| Crystal | Case | Functional | Remark | Result |
|---|---|---|---|---|
| clean (100) surface of TiN | Cl atom (bonded to Si, and to Ti of the surface; one of 2 alike) of intact adsorbed SiCl2, coverage = 0.86/nm2 | r2SCAN+rVV10 | - | d_Cl-Si 2.17 Å; Cl–Ti(surf) bond length 2.78 Å; z − z(top heavy atom of the adsorbate-free surface) 2.6 Å |
| clean Ta(110) surface | Cl atom (in ClSi; bonded to Si) of reacted Si2Cl6 (split into ClSi (on Ta), 5 × Cl (on Ta) and Si (on Ta)), coverage = 0.81/nm2 | r2SCAN+rVV10 | other products may be lower | d_Cl-Si 2.07 Å; z − z(top heavy atom of the adsorbate-free surface) 3.8 Å |
| Si-I | Cl_i–Se_Si center, charge state 0, Cs symmetry | r²SCAN | - | d(Cl–Si) at the defect (64-atom host supercell, 1 k-point) 2.064 Å; total magnetic moment (spin contribution) 1 Bohr magnetons |